DFT results

bare m-HfO2(001) surface, surface Hf atom (bonded to 4 O, and to C of the adsorbate; 0.8 Å below the adsorbate-free surface's top heavy atom) beside intact adsorbed C2H4, areal coverage of 0.95 per square nanometer
functional: r²SCAN ΔSCF on r²SCAN+rVV10 geometries
remark: its lab check passed, but had no case like this; the surface is metastable, as it has a lower form; its calibration, in a metal, may not carry over; a bond of the surface opens; less sure for a transition metal in a compound
Hf 4f7/2 core-level binding energy (CLBE, from the surface's pre-adsorption vacuum level, aligned to one measured peak): 21.79 eV